Simulation summary

Na2MgI2Br2 (space group Cmmm) by r²SCAN+rVV10 shifted to the HSE06 gap -> onset of direct absorption at 1 per μm 5.00 eV, calculated onset above band gap 0.24 eV, onset of direct absorption at 10 per μm 5.72 eV, direct absorption at 589 nm 0.00 per μm, efficiency of an ideal solar cell 0.5 μm thick by direct absorption 0.0 %